crystal & space group & functional & remark & energy of mixing from HfZr2TiO8 and HfGe2TiO8 in the I-4 structure [meV/atom] \\
\hline
HfZrGeTiO8 & I-4 & GGA-PBEsol & doubtful: the cell and its end members may not have kept one structure & -50.15 \\